Computed values

- Mn2InC2 (Cmmm): r2SCAN meta-GGA (remark: not the ground state) magnetization M 1.45 μ_B/atom
- trigonal CdO6SiTe (P312, No. 149): r2SCAN meta-GGA (remark: without LO-TO splitting) ω_max(Γ) 750 cm⁻¹